Calculated properties

We ran r2SCAN on a neutral I-site vacancy (V_I) in demicheleite-(I) (BiIS) (24-atom cell, from the pure elements) and found that its formation enthalpy is 2.22 eV.
When the (1 0 0) facet of tetragonal ordered MgS0.8Te0.2 (I-4m2) (8.3 Å film) is calculated with PBEsol, the mean nearest-neighbour (NN) spacing is 2.431 Å, the film thickness measured between the outermost atomic centers is 6.944 Å and the minimum atomic pair distance r_min is 2.378 Å.
When a neutral N interstitial (N_i) in anti-NiAs-type NNb (36-atom cell, N-rich) is calculated with PBEsol, the formation enthalpy is 4.02 eV.
When an In substitutional on Si (In_Si) (site 3 of 3) in monoclinic Ge2N8Si3Sn (Pm) (11.1% In) is calculated with LDA (remark: doubtful: the moment doesn't fit the electron count, so bands are partly filled on this k-mesh), the theoretical largest energy gap near the Fermi level is 2.209 eV and the theoretical E_LUMO − E_HOMO is 0.000 eV.
We ran PBEsol on Ni substituting for Cr (site 1 of 2) in ZrTi2Cr2N5 (R3m) (1 in 8) and found that its lattice parameter a is 3.022 Å, its c is 36.00 Å, its average nearest-neighbor distance at the 6-coordinate dopant site is 2.126 Å and its relative variation of the volume per atom is 0.213 %.
When the (1 1 0) facet of tetragonal AlAsGeSe (P4/mmm) (13.7 Å film) is calculated with PET-OMat-S (machine-learned potential), the surface energy σ is 0.24 J m⁻².
When the (1 1 0) facet of orthorhombic SSeSn (Imma) (8.0 Å film) is calculated with r2SCAN, the mean nearest-neighbour (NN) spacing is 2.561 Å, the film thickness measured between the outermost atomic centers is 6.040 Å and the minimum atomic pair distance r_min is 2.477 Å.
We ran PW91 on an Al substitutional on B (Al_B) in a sheet of BSb (1 in 16) (remark: doubtful) and found that its ionisation energy is 4.65 eV.